Simulation summary

WSi₂C₃ in Imm2 by HSE => V/N 11.1 Å^3/atom
Li₃NaSe₂ in P-4m2 by PBEsol+D3 (remark: without LO-TO splitting) => ω_max(Γ) 436 cm^-1
HfNa₂Br₂I₄ in C2/m by r²SCAN => electron band mass 1.28 mₑ
CdCuAgSc in F-43m by GGA-PBEsol => ΔHf -0.22 eV/atom